Calculated properties

Y6AuC3 (P21/m) | r2SCAN | principal EFG component Vzz at the Au site -38.6 ×10²¹ V/m² | quadrupole asymmetry parameter for gold 0.64 | magnitude of e²qQ/h at the Au site 510 MHz | highest ν_NQR(Au) 272 MHz
monoclinic HgCd2Te3 (Cc, no. 9) | r²SCAN+rVV10 | principal EFG component Vzz at the Hg site 0.37 ×10²¹ V/m² | quadrupole asymmetry parameter for mercury 0.11 | magnitude of e²qQ/h at the Hg site 3.47 MHz | highest ν_NQR(Hg) 1.74 MHz